compound, system, method, remark, minimum Si–Si bond length [Å], maximum Si–Si bond length [Å], Si–Ti(ads) bond length [Å]
clean Si(100)-p(2×2) surface with asymmetric dimers, "surface Si atom (bonded to 3 Si, and to Ti of the adsorbate; 0.3 Å below the adsorbate-free surface's top heavy atom; one of 2 alike) beside reacted TiI4 (split into I3Ti (on Si) and I (on Si)), coverage 0.85 per nm²", r2SCAN+rVV10, other products may be lower, 2.35, 2.41, 2.46